Q: What does r2SCAN+SOC give for Sn-site Zn (site 2 of 3) in La-Ga-Sn compound La₄GaSn₃ (Pmm2, no. 25) (1 of 12 replaced) (remark: doubtful: it includes the strain energy of another functional's geometry)?
A: The substitution energy is 1.65 eV.

Q: What does r2SCAN+SOC give for Sb-site As in barium gold gallium antimonide (Ba₂Au₄Ga₃Sb) (P4̄m2, no. 115) (1 of 4 replaced) (remark: doubtful: it includes the strain energy of another functional's geometry)?
A: The substitution energy is 0.09 eV.

Q: What does r2SCAN+SOC give for Sb-site Pb in a sheet of Ge1 Sb1 Te3 (1 of 8 replaced) (remark: doubtful: it includes the strain energy of another functional's geometry)?
A: The substitution energy is -0.04 eV.

Task: estimate the r²SCAN result for As substituting for Bi in YbAgBi (P63mc) (1 in 12).
Answer: substitution energy -0.51 eV

Q: What does PBEsol give for La substituting for Ca in Ca2Rh4InGa3 (C222) (1 in 6)?
A: The substitution energy is -0.72 eV.

Q: What does HSE06 give for Cd substituting for In in TiAgZnIn (P4mm) (1 in 8)?
A: The substitution energy is 0.18 eV.

Q: What does HSE06 give for C-site B in discandium carbide (Sc₂C) (P3̄m1, no. 164) (1 of 9 replaced)?
A: The substitution energy is 1.41 eV.

Q: What does PET-OMAD-S (machine-learned potential) give for Al-site In (next to 1 Au and 3 Ge) in calcium gold aluminum germanide (CaAuAl₄Ge₂) (R3̄m, no. 166) (1 of 16 replaced)?
A: The substitution energy is 0.36 eV.